Computed values

Formula & System & Theory & Remark & Result \\
\hline
bare α-Al2O3(0001) & Ti atom (in I3Ti; bonded to 3 I, and to 3 O of the surface) of reacted TiI4 (split into I3Ti (on Al and O) and I (on Al)), coverage 0.73 per nm² & r2SCAN+rVV10 & other products may be lower & minimum bond distance r$_{min}$(Ti–I) 2.85 Å; largest bond length d(Ti–I) 2.87 Å; closest Ti–O contact distance to the surface 1.90 Å; maximum Ti–O bond distance to the substrate 1.91 Å; Δz above the uppermost heavy atom of the adsorbate-free surface 1.2 Å \\
Ru(0001), with a quarter layer of O in hcp hollows (2×2) & Ti atom (bonded to 4 I, and to O and 2 Ru of the surface) of intact adsorbed TiI4, coverage 0.99 per nm² & r2SCAN+rVV10 & partly dissociated, with a bond stretched by over 18%; at best metastable, as a reacted form is lower; a bond of the surface opens & minimum bond distance r$_{min}$(Ti–I) 2.64 Å; largest bond length d(Ti–I) 3.09 Å; Ti(adsorbate)-O(surface) bond distance 1.77 Å; closest Ti–Ru contact distance to the surface 2.94 Å; maximum Ti–Ru bond distance to the substrate 3.06 Å; Δz above the uppermost heavy atom of the adsorbate-free surface 1.2 Å \\